PbS(100) (Fm-3m)/TlBiS2(10-14) (R-3m) | r2SCAN+rVV10 | work of interfacial separation: 0.717 J/m^2 | shortest interfacial contact distance: 2.89 Å | interface dipole: -0.00483 eV
CuAl(11-2) (C2/m)/PdCoO2(01-12) (R-3m) | r2SCAN+rVV10 | work of interfacial separation: 2.49 J/m^2 | shortest interfacial contact distance: 1.81 Å | contact potential difference (CPD): -0.664 eV
Fm-3m Cu(111) on Fm-3m Li2Se(111) | r2SCAN+rVV10 (remark: this method failed a lab check: work of separation) | work of interfacial separation: 0.676 J/m^2
IrSi(101) (Pnma)/MgO(100) (Fm-3m) | r2SCAN+rVV10 (remark: this method failed a lab check: work of separation) | work of interfacial separation: 0.946 J/m^2
CuGaSe2(110) (I-42d)/NaTmS2(10-14) (R-3m), fit 2 | r2SCAN+rVV10 | work of interfacial separation: 0.545 J/m^2 | shortest interfacial contact distance: 2.23 Å | interface dipole: 1.53 eV
HfO2(100) (P4_2/nmc)/ZnO(11-20) (P6_3mc), fit 2 | r2SCAN+rVV10 | work of interfacial separation: 1.72 J/m^2 | shortest interfacial contact distance: 1.96 Å | interface dipole: -0.639 eV
P63/mmc K3Sb(0001) on R-3m Bi2Te3(0001) | r2SCAN+rVV10 | work of interfacial separation: 0.438 J/m^2 | shortest interfacial contact distance: 3.40 Å | interface dipole: -2.11 eV
YSb(100) (Fm-3m)/KN3(001) (I4/mcm) | r2SCAN+rVV10 (remark: this method failed a lab check: work of separation) | work of interfacial separation: 0.639 J/m^2
LaSb(100) (Fm-3m)/GdSb(100) (Fm-3m) | r2SCAN+rVV10 | work of interfacial separation: 1.42 J/m^2 | shortest interfacial contact distance: 3.18 Å | contact potential difference (CPD): -0.363 eV
ScGe(001) (Cmcm)/LaZn(110) (Pm-3m), fit 2 | r2SCAN+rVV10 | work of interfacial separation: 1.86 J/m^2 | shortest interfacial contact distance: 2.57 Å | contact potential difference (CPD): 0.556 eV
Ti2GaC(0001) (P6_3/mmc)/BaAg2(011) (Imma), fit 2 | r2SCAN+rVV10 | work of interfacial separation: 2.06 J/m^2 | shortest interfacial contact distance: 2.64 Å | contact potential difference (CPD): 2.50 eV
Cr3C2(001) (Pnma)/Zr5Al3C(10-10) (P6_3/mcm) | r2SCAN+rVV10 | work of interfacial separation: 3.88 J/m^2 | shortest interfacial contact distance: 2.11 Å | contact potential difference (CPD): 0.0342 eV
TmNiSb(110) (F-43m)/CuNbO3(110) (C2/m) | r2SCAN+rVV10 | work of interfacial separation: 1.51 J/m^2 | shortest interfacial contact distance: 1.89 Å | interface dipole: -1.42 eV
BaSb2O6(10-11) (P-31m)/Ta3N5(001) (Cmcm) | r2SCAN+rVV10 | work of interfacial separation: 2.19 J/m^2 | shortest interfacial contact distance: 2.00 Å | interface dipole: 0.639 eV
InNbO4(110) (P2/c)/Cs2S3(010) (Cmc2_1) | r2SCAN+rVV10 | work of interfacial separation: 0.721 J/m^2 | shortest interfacial contact distance: 2.54 Å | interface dipole: 1.38 eV
Ti3Ge(100) (I-4)/Ni3Sn4(100) (C2/m) | r2SCAN+rVV10 | work of interfacial separation: 3.32 J/m^2 | shortest interfacial contact distance: 2.22 Å | contact potential difference (CPD): -0.939 eV